encounter complex of RhCl(CO)2 and (CH3)3CNH2 in the gas-phase protolysis yielding Rh((CH3)3CNH)(CO)2 and HCl, singlet by ωB97X-D3(BJ) → entropy at 298 K and 1 bar relative to the separated reactants -184.0 J/(mol K), total Hirshfeld charge on the first reactant's atoms -0.24 e
reactant complex of the gas-phase abstraction Cu(iPr-amd) + OH → Cu(CH3CH(CH3)NC(CH2)NCH(CH3)CH3) + H2O, doublet; iPr-amd: N,N'-diisopropylacetamidinate by ωB97X-D3(BJ) → entropy at 298 K and 1 bar relative to the separated reactants -138.6 J/(mol K), Cu-O distance (additional bond between the two reactants) 1.78 Å, Cu-O Mayer bond order (additional bond between the two reactants) 1.06, total Hirshfeld charge on the first reactant's atoms 0.38 e, net spin population on the first reactant's atoms 0.84
reactant complex for gas-phase abstraction from CoCl2 by CH3 to give CoCl and CH3Cl, triplet by ωB97X-D3(BJ) (remark: spin-contaminated) → entropy at 298 K and 1 bar relative to the separated reactants -125.0 J/(mol K), Co-C distance (additional bond between the two reactants) 1.98 Å, Co-C Mayer bond order (additional bond between the two reactants) 0.83, total Hirshfeld charge on the first reactant's atoms -0.12 e, net spin population on the first reactant's atoms 2.34
reactant-side complex on the gas-phase abstraction pathway from NbF5 + H to NbF4 + HF, doublet by ωB97X-D3(BJ) → entropy at 298 K and 1 bar relative to the separated reactants -51.8 J/(mol K), total Hirshfeld charge on the first reactant's atoms -0.03 e, net spin population on the first reactant's atoms 0.04
product complex for the gas-phase ligand-exchange reaction TiBr4 + AlH3 → TiHBr3 + AlH2Br, singlet by ωB97X-D3(BJ) → entropy at 298 K and 1 bar relative to the separated reactants -126.8 J/(mol K), Ti-Al distance (additional bond between the two reactants) 2.92 Å, Ti-Al Mayer bond order (additional bond between the two reactants) 0.26, Ti-H distance (additional bond between the two reactants) 1.79 Å, Ti-H Mayer bond order (additional bond between the two reactants) 0.52, Br-Al distance (additional bond between the two reactants) 2.38 Å
gas-phase MoOF4 + BCl3 → Mo(BCl2O)ClF4 addition intermediate, singlet, with both the old and the new bonds by ωB97X-D3(BJ) → entropy at 298 K and 1 bar relative to the separated reactants -168.0 J/(mol K), total Hirshfeld charge on the first reactant's atoms 0.10 e
an intermediate of the gas-phase insertion AlH(CH3)2 + SiF2 → Al(SiHF2)(CH3)2, singlet, with both the old and the new bonds, off the path by ωB97X-D3(BJ) → entropy at 298 K and 1 bar relative to the separated reactants -166.3 J/(mol K), Al-F distance (additional bond between the two reactants) 1.85 Å, Al-F Mayer bond order (additional bond between the two reactants) 0.53, total Hirshfeld charge on the first reactant's atoms 0.08 e
reactant complex of the gas-phase abstraction Ru(EtCp)(dmpd) + OH → Ru(CH3C(CH2)CHC(CH2)CH2)(EtCp) + H2O, doublet; dmpd: 2,4-dimethylpentadienyl by ωB97X-D3(BJ) → entropy at 298 K and 1 bar relative to the separated reactants -142.9 J/(mol K), Ru-O distance (additional bond between the two reactants) 1.94 Å, Ru-O Mayer bond order (additional bond between the two reactants) 0.95, total Hirshfeld charge on the first reactant's atoms 0.26 e, net spin population on the first reactant's atoms 0.83